amorphous In-Ga-Zn-O (In:Ga:Zn = 1:2:1), O atom (neighbours Ga at 1.83 Å (which has 4 O), Zn at 1.95 Å (4 O), In at 2.21 Å (6 O), Zn at 2.26 Å (4 O); 2.95 Å from the defect) at an O vacancy (charge 0; the missing O was bonded to 1 In, 1 Ga and 1 Zn; nearest metals Ga at 1.6 Å, Zn at 1.8 Å, In at 2.0 Å, Zn at 3.4 Å and Ga at 3.5 Å) | r²SCAN ΔSCF (remark: not checked against measurements; a learned potential made the glass) | O 1s core-level binding energy shift relative to the O average in the defect-free film -0.03 eV